First-principles data

## 6-atom Zn cluster on bare β-Si3N4(0001), best structure from the search, no reaction with the substrate
r2SCAN+rVV10 results
remark: this method missed its lab check; the surface is metastable, as it has a lower form; the flat form isn't level
ΔE per atom relative to bulk metal: -0.34 eV
average binding energy per atom of the supported cluster, free-atom reference (positive = bound): 2.03 eV
E_frag (4 + 2 atoms, fragments adsorbed): 0.29 eV
E_frag (3 + 3 atoms, fragments adsorbed): -1.82 eV